Computed values

With hybrid DFT (HSE06), we obtain for the (10-10) SiSn surface [P-3m1] (slab thickness 7.3 Å, H-passivated) a calculated E$_{g}$^dir of 1.712 eV and a surface energy γ relative to the bulk crystal and gas-phase H$_{2}$ of 0.232 J m-2.